RPBE//r2SCAN+rVV10 run on a rearranged form of amorphous SiO2 with F, after adsorbing 5.5 HF per nm², 1.45 nm² cell (remark: a rebuilt layer, which a real surface needn't reach; one patch of a glass that a learned potential made) finished: shift of the vacuum level from the unmodified surface (against the potential deep in the slab) = -0.18 eV
RPBE//r2SCAN+rVV10 run on AlN(10-10), with one F on each top Al and one H on each top N, after adsorbing 6.5 HF per nm², 0.93 nm² slab cell (remark: a rebuilt layer, which a real surface needn't reach) finished: shift of the vacuum level from the unmodified surface (against the potential deep in the slab) = -0.72 eV
RPBE//r2SCAN+rVV10 run on a rearranged form of amorphous Al2O3 with OH, after replacing 0.9 OH per nm² by F, 1.11 nm² cell (remark: one patch of a glass that a learned potential made) finished: shift of the vacuum level from the unmodified surface (against the potential deep in the slab) = 0.17 eV
HSE06//r2SCAN+rVV10 run on initially bare anatase TiO2(101), after replacing 3.4 O per nm² by 2 Cl each, 1.16 nm² cell finished: shift of the vacuum level from the unmodified surface (against the potential deep in the slab) = 1.33 eV